A Ga atom (with a share of the trapped electrons; neighbours O at 1.86, 1.87 and 1.89 Å; nearest metal In at 2.54 Å; 3.36 Å from the defect) at interstitial H (charge -1; as a hydroxyl; nearest metals Ga at 2.4 Å, Ga at 2.7 Å, Ga at 2.7 Å, In at 2.7 Å and In at 2.8 Å) in amorphous In-Ga-Zn oxide (In:Ga:Zn = 1:3:2) was studied in LAK ΔSCF on r2SCAN geometries (remark: not checked against measurements; a learned potential made the glass; metals trap two of the electrons, and in HSE06 such forms are almost never as stable as charge +1; without the cell's charged background, about 0.2 eV higher per unit of positive charge), where its Ga 2p XPS binding energy shift vs. the mean over Ga atoms in the defect-free film equals -0.37 eV.

A Ga atom (neighbours O at 1.80, 1.84, 1.84 and 1.89 Å; nearest metal Zn at 2.99 Å) in non-crystalline In–Ga–Zn oxide with [In]:[Ga]:[Zn] = 2:1:2 (pristine, quenched model 6) was studied in HSE06 ΔSCF on r2SCAN geometries (remark: not checked against measurements; a learned potential made the glass), where its Ga 2p XPS binding energy shift vs. the mean over Ga atoms in the defect-free film equals 0.03 eV.

Within r2SCAN ΔSCF, a Ga atom (with a share of the trapped electrons; neighbours O at 1.85, 1.89 and 1.96 Å; nearest metal In at 2.63 Å; 1.43 Å from the defect) at an O vacancy (charge 0; the missing O was bonded to 1 In and 2 Ga; nearest metals Ga at 1.4 Å, In at 1.9 Å, Ga at 2.2 Å, In at 3.6 Å and Ga at 3.7 Å) in a-InGaO (In:Ga = 1:1) (remark: not checked against measurements; a learned potential made the glass) is found to have a Ga 2p XPS binding energy shift vs. the mean over Ga atoms in the defect-free film of -0.33 eV.

Within LAK ΔSCF on r2SCAN geometries, a Ga atom (neighbours O at 1.86, 1.89, 1.98 and 2.07 Å; H at 1.65 Å; nearest metal Zn at 3.01 Å; 1.65 Å from the defect) at an O vacancy with one H 3.3 Å away (charge -1; as H on metal; the missing O was bonded to 2 Ga and 1 Zn; the metals nearest to the vacant site are In at 1.5 Å, Ga at 1.8 Å, Zn at 2.1 Å, In at 3.2 Å and Ga at 3.3 Å) in non-crystalline In–Ga–Zn oxide with [In]:[Ga]:[Zn] = 1:2:1 (remark: not checked against measurements; a learned potential made the glass; metals trap two of the electrons, and in HSE06 such forms are almost never as stable as charge +1; without the cell's charged background, about 0.2 eV higher per unit of positive charge) is found to have a Ga 2p XPS binding energy shift vs. the mean over Ga atoms in the defect-free film of -0.21 eV.

A Ga atom (neighbours O at 1.80, 1.84, 1.85 and 1.85 Å; nearest metal Ga at 3.09 Å) in a-GaZnO (Ga:Zn = 1:2) (pristine, quenched model 7) was studied in LAK ΔSCF on r2SCAN geometries (remark: not checked against measurements; a learned potential made the glass), where its Ga 2p XPS binding energy shift vs. the mean over Ga atoms in the defect-free film equals -0.10 eV.

A Ga atom (with a share of the trapped electrons; neighbours O at 1.87, 1.93 and 2.00 Å; nearest metal In at 2.74 Å; 2.22 Å from the defect) at an O vacancy holding one H (charge -1; as H on metal; the missing O was bonded to 1 In, 1 Ga and 2 Zn; nearest metals In at 2.0 Å, Zn at 2.0 Å, Zn at 2.1 Å, Ga at 2.2 Å and Zn at 3.4 Å) in non-crystalline In–Ga–Zn oxide with [In]:[Ga]:[Zn] = 1:1:2 was studied in LAK ΔSCF on r2SCAN geometries (remark: not checked against measurements; a learned potential made the glass; metals trap two of the electrons, and in HSE06 such forms are almost never as stable as charge +1; without the cell's charged background, about 0.2 eV higher per unit of positive charge), where its Ga 2p XPS binding energy shift vs. the mean over Ga atoms in the defect-free film equals -0.15 eV.

Within PBEsol ΔSCF on HSE06 geometries, a Ga atom (bonded to 4 O at 1.83 to 1.88 Å; 3.4 Å from the defect's centre; 4.5 Å into the amorphous InGaZn4O7 from the interface) at N on O's site with added H (charge +6; 4.0 Å into the amorphous InGaZn4O7 from the interface) in a stack of amorphous InGaZn$_4$O$_7$ capped with amorphous HfO$_2$ (remark: atoms' shifts narrowly missed their lab check; one small model of the interface; includes a wider rearrangement of the stack; an unsure alignment; atoms move off their sites) is found to have a Ga 2p binding energy shift relative to the average inside the defect-free amorphous InGaZn$_4$O$_7$ of 0.13 eV, a Ga 2p initial-state shift with respect to the average binding energy in the interior of the amorphous InGaZn$_4$O$_7$ without the defect of 0.18 eV and a final-state term in ΔE$_B$(Ga 2p), taking the interior mean of the defect-free amorphous InGaZn$_4$O$_7$ as zero of -0.05 eV.

Within HSE06 ΔSCF on r2SCAN geometries, the complex formed by a nitrogen-on-arsenic substitution and a tin-on-gallium substitution in cubic GaAs (charge -1, atom: Ga with 1 N at 1.93 Å and 3 As at 2.45 to 2.55 Å, 1.9 Å from the defect) (remark: such values missed their lab check, which had only other elements; one k-point can split like atoms by about 0.3 eV) is found to have a Ga 2p core-level shift (CLS) referenced to the ideal bulk crystal of -0.26 eV.

Within HSE06 ΔSCF on r2SCAN geometries, the complex formed by a sulfur-on-oxygen substitution and a sulfur-on-oxygen substitution in monoclinic Ga$_2$O$_3$ (charge +2, on the O site with 3 Ga at 1.84 to 1.94 Å, atom: Ga with 3 O at 1.80 to 1.83 Å and 1 S at 2.27 Å, 2.3 Å from the defect) (remark: such values missed their lab check, which had only other elements) is found to have a gallium 2p core-electron binding energy minus its value at the same site in the defect-free lattice of 0.98 eV and a Ga 2p XPS chemical shift vs. the mean of all gallium sites in the defect-free crystal of 1.02 eV.

A Ga atom (neighbours O at 1.84, 1.85 and 1.93 Å; H at 1.71 Å; nearest metal Ga at 2.86 Å; 1.71 Å from the defect) at an O vacancy holding two H (charge +2; as one H on metal and a hydroxyl; the missing O was bonded to 2 Ga and 1 Zn; nearest metals Ga at 1.9 Å, Ga at 1.9 Å, Ga at 3.5 Å, Zn at 3.8 Å and Ga at 3.8 Å) in a-GaZnO (Ga:Zn = 1:1) was studied in HSE06 ΔSCF on r2SCAN geometries (remark: not checked against measurements; a learned potential made the glass; includes a lasting rearrangement of the glass; without the cell's charged background, about 0.2 eV higher per unit of positive charge), where its Ga 2p XPS binding energy shift vs. the mean over Ga atoms in the defect-free film equals 0.70 eV.